compound; space group; case; theory; remark; result
indium gallium zinc oxide (InGaZnO4); P2/m, No. 10; rhodium dopant on a gallium site, cation-ordered structure, lowest-energy configuration for each charge state; HSE; "the supercell may bias an open shell's anisotropy; not checked against measurements"; "slope of defect formation energy vs. (001) biaxial tensile strain, charge state +1, Fermi level at VBM -3 meV/%; linear coefficient of E_f(ε) for uniaxial stress in the [100] direction, ε > 0 in tension, charge state +1, εF at the VBM 25 meV/%"
HfO2; Pca21; Ta on Hf's site, in its lowest form at each charge; HSE; "the supercell may bias an open shell's anisotropy; not checked against measurements"; "strain derivative of the formation energy in charge state 0 under tensile biaxial strain in the (001) plane 44 meV/%; slope of defect formation energy vs. axial tensile strain, uniaxial stress in the [100] direction, q = 0 9 meV/%"